Task: estimate the HISS result for a (10-10)-oriented surface of barium thallium antimonide (BaTlSb) (P6_3mc, no. 186) (4.2-Å-thick slab).
Answer: electron affinity 2.9 eV